- ZrSnSSe<sub>3</sub> in Cm: PBE+D3(BJ) mean electron effective mass 0.79 electron masses
- hexagonal close-packed Zn, Cd on a lattice site, sublattice concentration 1/36: optB88-vdW density of states within about 0.4 eV of the Fermi level 0.238 states/eV per atom